First-principles data

Compound & Case & Theory & Remark & Result \\
\hline
vanadium-doped 2H-MoTe2 (P63/mmc) at a doping concentration of 1.6×10²¹ cm⁻³ (12.5% of Mo sites) & layered bulk crystal, periodic neutral dopants, pristine r2SCAN+rVV10 cell, no SOC & LAK on r2SCAN+rVV10 geometries & not checked against measurements; its carriers are neither clearly free nor bound; the valence band edge is ill-defined & shift on doping of the lowest level into which the valence band edge splits (minority spin) -0.477 eV; spectral weight of the lowest level into which the valence band edge splits (minority spin) 18 %; shift on doping of the second-lowest level into which the valence band edge splits (minority spin) 0.254 eV; spectral weight of the second-lowest level into which the valence band edge splits (minority spin) 80 % \\
2H-phase WSe2 (P63/mmc) with 2.08% C-for-Se substitution (dopant concentration 6.7×10²⁰ cm⁻³) & layered bulk crystal, periodic neutral dopants, pristine r2SCAN+rVV10 cell, no SOC & r2SCAN on r2SCAN+rVV10 geometries & not checked against measurements; the valence band edge is ill-defined & shift on doping of the lowest level into which the valence band edge splits -0.199 eV; spectral weight of the lowest level into which the valence band edge splits 71 %; shift on doping of the second-lowest level into which the valence band edge splits 0.566 eV; spectral weight of the second-lowest level into which the valence band edge splits 24 % \\
P-doped SnO2 (P42/mnm, 2.08% of Sn sites substituted, 5.7×10²⁰ cm⁻³) & neutral dopants in a periodic supercell, undoped r2SCAN lattice parameters, without SOC & TASK on r2SCAN geometries & not checked against measurements & shift on doping of the lowest level into which the valence band edge splits -0.185 eV; spectral weight of the lowest level into which the valence band edge splits 7 %; shift on doping of the second-lowest level into which the valence band edge splits 0.055 eV; spectral weight of the second-lowest level into which the valence band edge splits 89 % \\
β-phase Ga2O3 (C2/m) at a doping level of 1.6×10²¹ cm⁻³ (Mn substituting for 4.17% of the Ga atoms) & neutral dopant in a periodic supercell, site coordinated by 6 O, undoped r2SCAN lattice parameters, Cs site symmetry, without SOC & TASK on r2SCAN geometries & not checked against measurements; another form is close in energy, and other methods may prefer it & shift on doping of the lowest level into which the valence band edge splits (majority spin) -0.027 eV; spectral weight of the lowest level into which the valence band edge splits (majority spin) 74 %; shift on doping of the second-lowest level into which the valence band edge splits (majority spin) 0.084 eV; spectral weight of the second-lowest level into which the valence band edge splits (majority spin) 22 % \\
cerium-doped anatase TiO2 (I41/amd), 6.25% Ti-site substitution, 1.8×10²¹ cm⁻³ & neutral dopants in a periodic supercell, undoped r2SCAN lattice parameters, without SOC & TASK on r2SCAN geometries & not checked against measurements & shift on doping of the lowest level into which the valence band edge splits -0.380 eV; spectral weight of the lowest level into which the valence band edge splits 10 %; shift on doping of the second-lowest level into which the valence band edge splits -0.033 eV; spectral weight of the second-lowest level into which the valence band edge splits 22 %; shift on doping of the third-lowest level into which the valence band edge splits 0.066 eV; spectral weight of the third-lowest level into which the valence band edge splits 56 % \\
Si_Zn-doped Zn2SnO4 (P4122) at 6.25% site fraction, 1.5×10²¹ Si/cm³ & periodically repeated neutral dopants, site with 4 O neighbors and point symmetry 2, r2SCAN lattice constants of the pristine host, no SOC & r2SCAN meta-GGA & not checked against measurements; another form is close in energy, and other methods may prefer it & shift on doping of the lowest level into which the valence band edge splits -0.526 eV; spectral weight of the lowest level into which the valence band edge splits 11 %; shift on doping of the second-lowest level into which the valence band edge splits 0.019 eV; spectral weight of the second-lowest level into which the valence band edge splits 67 % \\
hexagonal AlN (P63mc) with C substituting for 6.25% of the Al atoms (3.0×10²¹ cm⁻³) & q = 0 dopants in a periodic supercell, undoped-host r2SCAN lattice parameters, site symmetry Cs, scalar-relativistic & LAK on r2SCAN geometries & not checked against measurements & shift on doping of the lowest level into which the valence band edge splits (majority spin) -0.048 eV; spectral weight of the lowest level into which the valence band edge splits (majority spin) 70 %; shift on doping of the second-lowest level into which the valence band edge splits (majority spin) 0.637 eV; spectral weight of the second-lowest level into which the valence band edge splits (majority spin) 12 % \\
Sb_Zn-doped Zn2SnO4 (P4122) at 12.5% site fraction, 3.1×10²¹ Sb/cm³ & periodically repeated neutral dopants, site with 4 O neighbors and point symmetry 2, r2SCAN lattice constants of the pristine host, no SOC & HSE06 on r2SCAN geometries & not checked against measurements; its carriers are neither clearly free nor bound & shift on doping of the lowest level into which the valence band edge splits -0.245 eV; spectral weight of the lowest level into which the valence band edge splits 22 %; shift on doping of the second-lowest level into which the valence band edge splits -0.188 eV; spectral weight of the second-lowest level into which the valence band edge splits 8 %; shift on doping of the third-lowest level into which the valence band edge splits 0.021 eV; spectral weight of the third-lowest level into which the valence band edge splits 52 % \\
Si_Sn-doped Zn2SnO4 (P4122) at 12.5% site fraction, 1.5×10²¹ Si/cm³ & neutral dopants in a periodic supercell, undoped r2SCAN lattice parameters, without SOC & TASK on r2SCAN geometries & not checked against measurements & shift on doping of the lowest level into which the valence band edge splits -0.004 eV; spectral weight of the lowest level into which the valence band edge splits 73 %; shift on doping of the second-lowest level into which the valence band edge splits 0.131 eV; spectral weight of the second-lowest level into which the valence band edge splits 22 % \\
β-Ga2O3 (C2/m) with Bi on 4.17% of the Ga sites (1.6×10²¹ cm⁻³) & periodic array of neutral dopants, site beside 6 O, at the undoped r2SCAN lattice, site symmetry m, no spin-orbit coupling & r2SCAN meta-GGA & not checked against measurements & shift on doping of the lowest level into which the valence band edge splits -0.062 eV; spectral weight of the lowest level into which the valence band edge splits 14 %; shift on doping of the second-lowest level into which the valence band edge splits 0.002 eV; spectral weight of the second-lowest level into which the valence band edge splits 73 % \\
thallium-doped 4H-SiC (P6_3mc) containing 3.0×10²¹ cm⁻³ of substitutional Tl_C (6.25% of that sublattice) & dopants: neutral and periodic, site: hexagonal, neighbors: 4 Si, lattice: undoped r2SCAN, site symmetry: 3m, SOC: off & HSE06 on r2SCAN geometries & not checked against measurements; the structure may be peculiar to so small a cell; another form is close in energy, and other methods may prefer it & shift on doping of the lowest level into which the valence band edge splits -0.324 eV; spectral weight of the lowest level into which the valence band edge splits 72 %; shift on doping of the second-lowest level into which the valence band edge splits 4.403 eV; spectral weight of the second-lowest level into which the valence band edge splits 10 % \\
diamond (Fd-3m) with 3.12% of the C atoms replaced by Ga (5.5×10²¹ cm⁻³) & neutral dopants in a periodic supercell, undoped r2SCAN lattice parameters, without SOC & r2SCAN meta-GGA & not checked against measurements; its carriers are neither clearly free nor bound; the valence band edge is ill-defined & shift on doping of the lowest level into which the valence band edge splits -1.488 eV; spectral weight of the lowest level into which the valence band edge splits 29 %; shift on doping of the second-lowest level into which the valence band edge splits 0.940 eV; spectral weight of the second-lowest level into which the valence band edge splits 64 % \\
wurtzite CdS (P6₃mc) in which Al replaces 6.25% of the Cd atoms, a dopant density of 1.2×10²¹ cm⁻³ & periodically repeated neutral impurity, at the pure host's r2SCAN+rVV10 lattice constants, SOC not included & LAK on r2SCAN geometries & not checked against measurements & shift on doping of the lowest level into which the valence band edge splits -0.537 eV; spectral weight of the lowest level into which the valence band edge splits 9 %; shift on doping of the second-lowest level into which the valence band edge splits -0.057 eV; spectral weight of the second-lowest level into which the valence band edge splits 80 % \\
In2O3 (Ia-3) with Ta on 1.56% of the In sites (4.8×10²⁰ cm⁻³) & periodic array of neutral dopants, site beside 6 O, at the undoped r2SCAN lattice, site symmetry 2, no spin-orbit coupling & r2SCAN meta-GGA & not checked against measurements; another form is close in energy, and other methods may prefer it & shift on doping of the lowest level into which the valence band edge splits -0.200 eV; spectral weight of the lowest level into which the valence band edge splits 19 %; shift on doping of the second-lowest level into which the valence band edge splits -0.004 eV; spectral weight of the second-lowest level into which the valence band edge splits 76 % \\
2H-phase MoTe2 (P63/mmc) with 1% P-for-Te substitution (dopant concentration 2.6×10²⁰ cm⁻³) & layered bulk crystal, periodic neutral dopants, pristine r2SCAN+rVV10 cell, no SOC & TASK on r2SCAN+rVV10 geometries & not checked against measurements; the valence band edge is ill-defined & shift on doping of the lowest level into which the valence band edge splits (minority spin) -0.091 eV; spectral weight of the lowest level into which the valence band edge splits (minority spin) 64 %; shift on doping of the second-lowest level into which the valence band edge splits (minority spin) 0.279 eV; spectral weight of the second-lowest level into which the valence band edge splits (minority spin) 33 % \\
InAlP2 (P-4m2) with Si replacing 6.25% of the P atoms, i.e. 1.4×10²¹ Si atoms per cm³ & ordered alloy, neutral dopants in a periodic supercell, undoped r2SCAN lattice parameters, without SOC & HSE06 on r2SCAN geometries & not checked against measurements; its carriers are neither clearly free nor bound; the valence band edge is ill-defined & shift on doping of the lowest level into which the valence band edge splits (minority spin) -0.311 eV; spectral weight of the lowest level into which the valence band edge splits (minority spin) 21 %; shift on doping of the second-lowest level into which the valence band edge splits (minority spin) 0.228 eV; spectral weight of the second-lowest level into which the valence band edge splits (minority spin) 43 %; shift on doping of the third-lowest level into which the valence band edge splits (minority spin) 0.815 eV; spectral weight of the third-lowest level into which the valence band edge splits (minority spin) 28 % \\